First-principles data

| compound | case | functional | remark | result |
|---|---|---|---|---|
| bare Rh(111) | C atom (bonded to H and 2 C, and to 2 Rh of the surface) of intact adsorbed Ru(EtCp)2, coverage 1.01 per nm² | r²SCAN+rVV10 | partly dissociated, with a bond stretched by over 18% | C-H bond distance 1.15 Å; C-C bond length (min) 1.44 Å; maximum C–C bond length 1.47 Å; shortest C–Rh bond length to the surface 2.18 Å; maximum bond length r_max(C–Rh_surf) 2.24 Å; vertical distance above the highest heavy atom of the adsorbate-free surface 1.8 Å |
| ZB InP | phosphorus vacancy defect (Vac_P), charge 0, spin 1/2, about D2d symmetry, nucleus: P with 4 In at 2.56 Å, 6.54 Å from the atom with the most spin, mean of 8 alike | HSE06 | this charge is never the stable one; a mean over unlike nuclei or directions | site spin magnetisation (Voronoi-cell integration) 0.007 electrons; integrated p spin density inside the atomic PAW sphere 0.004 electrons |
| Mo(CO)₆ on an initially clean (100) surface of MgO | molecular adsorbate, areal density 0.71 nm⁻² | HSE06-D3//r²SCAN+rVV10 | not checked against measurements; a bond of the surface opens | energy of adsorption, negative when adsorption is favorable -0.81 eV |
| reaction chd* → cyclo[CH2CHCHCHCHCH]* + H* on Si-terminated hexagonal MoSi2(10-11) | chd: 1,3-cyclohexadiene | r²SCAN+rVV10//rev-vdW-DF2 | the same calculation in rev-vdW-DF2 missed its lab check | energy barrier for the surface reaction from the adsorbed initial state 1.22 eV; transition-state energy relative to the gas-phase reactant -0.47 eV |
| reaction CH₂(g) + e⁻ → CH⁻(g) + H(g) | - | PBE0-D3(BJ)//ωB97X-D3(BJ) | not checked against measurements | thermochemical onset at 0 K 3.11 eV |
| In-Zn-O in the amorphous phase (In:Zn at. ratio 5:1) | In atom (neighbours O at 2.01, 2.19, 2.19, 2.20 and 2.47 Å; H at 1.95 Å; nearest metal Zn at 2.96 Å; 1.95 Å from the defect) at an O vacancy holding two H (charge +1; as two H on metals; the missing O was bonded to 4 In and 1 Zn; nearest metals Zn at 1.9 Å, In at 2.4 Å, In at 2.6 Å, In at 2.8 Å and In at 2.8 Å) | LAK on r²SCAN geometries | a learned potential made the glass; the structure isn't a minimum in HSE06; the isotropic part lacks core polarization; this form is never the stable one in HSE06 | isotropic hyperfine constant A_iso of ¹¹⁵In 238 MHz; smallest-magnitude principal value of the ¹¹⁵In hyperfine tensor 214 MHz; ¹¹⁵In hyperfine coupling tensor principal component (intermediate in magnitude) 217 MHz; principal value of A(¹¹⁵In) with the largest magnitude 282 MHz |
| α-Ge | hydrogen at an interstitial site (Hᵢ), q = -1, without phonon-carrier scattering | PBEsol (partly with r²SCAN force constants) + T-matrix and Boltzmann transport | the same calculation in r2SCAN missed its lab check on dopants that give free carriers; from a small supercell, whose images affect the defect strongly; the host's gap nearly or wholly closes in this functional; sensitive to a small gap between the defect's levels | lattice heat conductivity for 1 × 10¹⁷ defects per cubic centimetre at 300 K 49.9 W m-1 K-1; lattice thermal conductivity (LTC) with 1 × 10^18 defects/cm^3 at T = 300 K 49.6 W m-1 K-1; 300 K lattice thermal conductivity at a defect density of 1E19 cm-3 47.5 W m-1 K-1; 300 K lattice thermal conductivity at a defect density of 1E20 cm-3 37.3 W m-1 K-1; phononic thermal conductivity at 300 K with 1 × 10²¹ defects per cubic centimetre 19.3 W m-1 K-1 |
| CCHCHCC(C)O(ads) → CHCHCC(C)O(ads) + C(ads) on Ir(211) | - | RPBE//rev-vdW-DF2 | not checked against measurements | ΔE of reaction with adsorbates at infinite separation 0.10 eV |